Simulation summary

When amorphous Ni45Al30N25 (melt-quenched, begun with parallel moments, atoms at rest) is calculated with PBEsol + Kubo-Greenwood (remark: this method missed its lab check on glasses; the true value may be far higher, owing to localization; its elements have begun to separate, so it may depend on the cell's size; a learned potential made the glass), the residual resistivity of one spin channel alone (spin parallel to the starting moments) is 560 μΩ cm and the residual resistivity of one spin channel alone (spin antiparallel to the starting moments) is 560 μΩ cm.
When Mo Σ7 (321)[1̄11] symmetric tilt GB (bcc) containing La (area per solute atom of 0.93 nm²) is calculated with RPBE (remark: only its sign in r2SCAN was checked against measurements), the Rice-Wang change in the work of separation per solute atom (negative if embrittling) (solute at its most stable site on either fracture surface) is -2.46 eV.
We ran r²SCAN+rVV10 on one He atom in La₂Si₂O₇ in the amorphous state (most stable location in one simulation box, center-to-nearest-atom distance in undisturbed glass: 2.43 Å, shortest contact: He···O 2.54 Å) (remark: not checked against measurements; a learned potential made the glass) and found that its solution energy (from the free gas, negative if bound) is 0.12 eV and its zero-point correction to the solution energy is 0.05 eV.
We ran r²SCAN molecular dynamics on a recoiling Mo atom in MoS2 (2H polytype, bonded to 6 S, 150-atom cell at 0 K, at r2SCAN+rVV10's lattice, kicked along [0.69 0.31 -1 -0.51], 31° from pointing at a bonded neighbour, on a line that passes 1.2 Å from the S atom 2.1 Å ahead) and found that its greatest kinetic energy of any other atom (after a recoil of 6.91 eV) is 1.6 eV, its greatest kinetic energy of any other atom (after a recoil of 11.9 eV) is 3.0 eV, its greatest kinetic energy of any other atom (after a recoil of 14.3 eV) is 3.6 eV, its greatest kinetic energy of any other atom (after a recoil of 17.2 eV) is 4.5 eV, its greatest kinetic energy of any other atom (after a recoil of 20.6 eV) is 5.5 eV and its greatest kinetic energy of any other atom (after a recoil of 22.6 eV) is 6.1 eV.
We ran HSE06 on N on Si's site with added H near the interface of Si2N2O on Si(001) (3.9 Å into the Si from interface 1) (remark: one site in one model; an unsure charge correction; this method missed its lab check) and found that its transition level above valence band of Si (+2/+1) is 0.15 eV.
When one additional S atom incorporated in an amorphous TiSi matrix (no ZPVE, mean of per-cell values) is calculated with r²SCAN (remark: not checked against measurements; a site's energy may be too low, if the glass itself settled; a most stable site has a host atom moved to another place, and a lower one may have been missed; a learned potential made the glass), the solution energy at the most stable site (per atom, from triplet S2 gas) is -2.21 eV.
We ran rev-vdW-DF2//r²SCAN+rVV10 on the reaction CuCl2(NH3)* + 2 H* (on O) → Cu vacancy holding 2 H + CuCl2(NH3)(g) at a top Cu atom (originally bonded to 3 O) on clean (111) surface of CuO (1.39 nm² slab cell) (remark: not checked against measurements; a state may be metastable; another spin state is close in energy; its electronic state is in doubt; r2SCAN+rVV10 distorts this crystal's cell) and found that its desorption energy of the etch product is 2.55 eV.
We ran rev-vdW-DF2//r²SCAN+rVV10 on SiH₂Cl₂/diamond(100)-2×1 (bare, symmetric dimers) (0.99 intact molecules per nm²) (remark: the same calculation in r2SCAN+rVV10 missed its lab check; at best metastable, as a reacted form is lower in r2SCAN+rVV10) and found that its adsorption energy (negative if bound) is -0.37 eV.
When a freestanding (110)-oriented tetragonal ZrO₂ (P42/nmc) thin film with a thickness of 6 cation layers (Miller indices referred to a 3.6 × 3.6 × 5.2 Å cell, 1 NH₃ adsorbed per 26 Å² surface cell on each side) is calculated with r²SCAN+rVV10 (remark: not checked against measurements; the bare film is only metastable; it may have no barrier to the lower form; only metastable), the energy change from the bare film (per NH3 taken up, negative if favorable) is -1.222 eV.
When the recoil ejection of HfCl from the surface of chlorine-modified monoclinic HfO₂(1̄11) (formerly bare, O substituted by 2 Cl, 3.1 per nm²) (single trajectory, E_recoil = 25.31 eV, HfCl with its bridging ligands kicked collectively along the outward normal, 4 Hf–O + 1 Hf–Cl + 1 Cl–Hf bonds to the surface, Hf depth 2.33 Å below the top atom, cell area 1.31 nm², 0 K, leaving fragment = kicked atoms + ligands still attached − any lost) is calculated with r²SCAN molecular dynamics, the force pulling the departing fragment back (at 338.8 fs) is 1.53 eV/Å.
We ran PBEsol on IrO₂ (space group P4₂/mnm) (rutile-type, (001)[010] shear, all other stress components relaxed) (remark: the same calculation in r2SCAN missed its lab check) and found that its ideal shear strength (first peak of the true stress) is 35.2 GPa.
When a single Ta adatom on bare CoSi2(111), ending in a Si-Co-Si trilayer is calculated with r²SCAN+rVV10, the distance to the nearest Si atom (at its lowest site) is 2.48 Å, the height above the clean surface's outermost atom (at its lowest site) is 0.87 Å, the Bader charge (at its lowest site) is 1.01 e and the magnitude of its Hirshfeld spin moment (at its lowest site) is 0.00 μB.
We ran r²SCAN on one impact of a neutral 50 eV Ar atom on rearranged form of amorphous Si3N4 with F and NH (incident at 30° from the normal, on a line that passes 1.59 Å from H 1.0 Å below the top and 1.66 Å from N 1.8 Å below the top, slab at 0 K, at the moment of the greatest force on the projectile) (remark: not checked against measurements; one trajectory, not a mean; a learned potential made the glass) and found that its potential energy (relative to the slab at rest and the projectile far away) is 21.95 eV.
When substitutional C on the O site in the TiN(111)/m-HfO₂(001)/TiN(111) metal–insulator–metal stack (d = 1.4 Å from the electrode's outermost plane, interface 1, 2 Hf + 1 Ti coordination, 6.3×10¹³ cm^-2) is calculated with PBEsol (remark: one site in one model; the defect moves or rebonds away from this site), the number of Bader electrons that the electrode gains from the defect is -0.67 and the Bader charge of the C atom is -1.90 e.
We ran PBEsol on r²SCAN+rVV10 geometries on a perovskite (BaTiO₃)_8 cell with Ga occupying 1 and Ta occupying 1 of the Ti positions (most stable configuration found, fully relaxed, monoclinic Cm, pseudocubic a ≤ b ≤ c) (remark: this method missed its lab check) and found that its optical permittivity along a is 5.79, its optical permittivity along b is 5.79 and its optical permittivity along c is 5.64.
We ran ωB97X-D3(BJ) on gaseous V(CH3N(CH3)NH)Cl3 and found that its dipole moment is 7.02 D.